At the r²SCAN level, trigonal Ba2La3Ti2Nb2O15 (P-3c1) (remark: the magnetic order is undecided) shows a largest atomic magnetic moment of 0.33 μ_B, a μ_0M_s of 0.04 T, an absolute value of the spin polarization at EF of 100 % and an energy gain of the FM state over the most stable alternative spin configuration of 0.0 meV per magnetic atom. At the r²SCAN level, orthorhombic cobalt diselenide (CoSe2) (Pnma) (remark: the magnetic order is undecided) shows a largest atomic magnetic moment of 0.43 μ_B, a μ_0M_s of 0.04 T, an absolute value of the spin polarization at EF of 62 % and an energy gain of the FM state over the most stable alternative spin configuration of 2 meV per magnetic atom. According to r²SCAN, triclinic Sc3O5 (P-1) has a largest atomic magnetic moment of 0.33 μ_B, a μ_0M_s of 0.00 T and an energy gain of the FM state over the most stable alternative spin configuration of -1 meV per magnetic atom. According to r²SCAN, monoclinic Ca3MoO5 (P2_1) has a largest atomic magnetic moment of 0.91 μ_B, a μ_0M_s of 0.00 T and an energy gain of the FM state over the most stable alternative spin configuration of -40 meV per magnetic atom.